Calculated properties

ordered Mg₀.₅Zn₀.₅Se(11-20) slab (R3m, no. 160), t_film = 8.1 Å; RPBE; electron affinity 3.6 eV
Si3Ge5 (P-43m); MACE-MPA-0 (machine-learned potential); highest zone-centre vibration of the computed cell 332.4 cm⁻¹; energy of mixing from Ge and Si in the Fd-3m structure 16.76 meV/atom
GeBi2Te4 (R-3m), sheet, 1 layer; rev-vdW-DF2; electron affinity 4.4 eV
Cd2SeTe (P3m1), (11-20) surface, 4.5 Å film; SevenNet-0 (machine-learned potential); surface energy 0.1 J/m²